According to r²SCAN, chromium boride (CrB2) (R-3m) has a net magnetic moment of 0.00 μB per atom.